First-principles data

According to r2SCAN, Pd2AuAl (I4/mmm) has a formation energy of -0.56 eV/atom.
According to HSE06, Sc23Ga7Sn2O48 (P1) has a formation energy of -3.16 eV/atom.
According to r²SCAN+U, MnTiV4O14 (P-3) (remark: the magnetic order is undecided) has a magnetic moment of 0.15 μB/atom.
At the r²SCAN+D4 level, Lu2Ge2Se5 (P-3m1) shows a formation energy of -1.16 eV/atom.
At the r2SCAN level, Sc2Ge3Te (Cmcm) shows a bulk modulus of 71 GPa.
At the PET-OMat corrected by r²SCAN, by classical dynamics level, Sc2Nb2F13 (P-1) (element: F, temperature: 800, vacancies: 0) (remark: an upper limit, from simulated cells that differ widely) shows a log ionic conductivity of F (or its upper limit) at 800 K in the perfect crystal of -1.09 log₁₀ of S/cm.
At the r2SCAN level, GaAl4As5 (I-4) shows an electronic permittivity by r2SCAN of 8.70.
According to r2SCAN, SmMgSb (I4/mmm) has a volume of 25.9 Å³/atom.
According to r2SCAN, CoNi3Si4 (R3) has a bulk modulus of 220 GPa.
According to r²SCAN+rVV10, CsSi3P2 (Cmc21) has a density of 3.18 g/cm³, an energy above competing phases of 32 meV/atom and a cohesive energy of 4.05 eV/atom.
At the r2SCAN level, ScNi (Pnma) shows a magnetic moment of 0.00 μB/atom.
At the the study of a defect in HSE06 (in r²SCAN's lattice) level, H_i in NaLiNd7Al3O16 (Cm) (remark: 4f levels left out) shows an interstitial hydrogen's donor level below the conduction-band bottom, by HSE06 of 0.67 eV, a defect's acceptor level by HSE06, above the valence-band top of 3.51 eV, a defect's deepest level by HSE06, from the nearer band edge of 0.67 eV and a formation energy of interstitial H⁺ at the valence-band top, from H2 gas, by HSE06 of -2.39 eV.
At the DD-r²SCANH with spin-orbit coupling level, monoclinic WO3 (P2_1/c) shows a theoretical band gap of 3.36 eV. In the lab, it shows a band gap of 2.8 eV (n-type).
At the r2SCAN level, Dy3Pt7Ge4 (C2/m) (remark: 4f levels left out) shows a theoretical band gap of 0.00 eV.
According to r2SCAN, NaBa4Y3H6O6 (P2_1/c) has a magnetic moment of 0.00 μB/atom.
According to HSE06, Ba2MgH6 (P-3m1) has a theoretical band gap of 3.61 eV.